DFT results

compound & system & method & remark & E$_t$ − E$_V$ (+1/0, ML WSe$_2$) [eV] & transition level below conduction band of monolayer WSe2 (+1/0) [eV] & E$_t$ − E$_v$ (+1/0), a-HfO$_2$ [eV] & E$_c$ − E(+1/0), amorphous HfO$_2$ [eV] \\
\hline
V_O near the interface of amorphous HfO$_2$ deposited on monolayer WSe$_2$ & distance to interface 2 = 5.0 Å, in a-HfO$_2$, Hf coordination number 3 & HSE06+D3(BJ) & one site in one model; a metastable level; this method missed its lab check & 1.73 & 0.02 & 4.04 & 1.52 \\